## Si-CH3-terminated amorphous SiO2 (4.1 groups per nm²), reaction RuO4 → RuO4 (which only trades O with the surface, and is left with no bond to it), 1.45 nm² cell
r²SCAN+rVV10 results
remark: one patch of a glass that a learned potential made; the saddle may be that of another motion; the slab may have a lower form
d_TS(Ru–O) of the bond formed in the reaction: 1.93 angstrom
d_TS(O–Si) of the bond formed in the reaction: 1.64 angstrom
d_TS(Ru–O) of the bond cleaved in the reaction: 1.92 angstrom
d_TS(O–Si) of the bond cleaved in the reaction: 2.72 angstrom
lower limit of the transition-state imaginary frequency: 43 cm-1